crystal, system, functional, remark, stable charge state across the GaN band gap [e]
S_N at an interfacial N dangling bond with Si2Ga back-bonds in Si3N4 on the polar faces of GaN, "Si3N4/GaN interface #1 (Ga-polar, (0001)), 1.3 Å on the amorphous Si3N4 side", DFT-r2SCAN, one site in one model; shallow levels aren't counted, 0.00